Compound & System & Theory & Remark & net Bader charge of the hafnium atom in the ground state [e] & Bader charge on Hf in the core-hole state, including the charge of the hole [e] \\
\hline
hydroxylated monoclinic HfO2(-111), with 2.3 terminal OH and 2.3 bridging OH per nm² & surface Hf atom (bonded to 6 O, and to O of the adsorbate; 1.8 Å below the adsorbate-free surface's top heavy atom; one of 2 alike) beside reacted acetylacetone (enol) (split into C5H7O2 (on Hf) and H (on O)), coverage 0.76 per nm² & r²SCAN on r²SCAN+rVV10 geometries & other products may be lower & 2.67 & 2.82 \\